Simulation summary

PBEsol predicts that LiYTe<sub>2</sub> (space group No. 166) has a static dielectric constant of 19.9.
r²SCAN gives Ba<sub>2</sub>ZnF<sub>6</sub> (space group No. 164) a static dielectric constant of 13.2.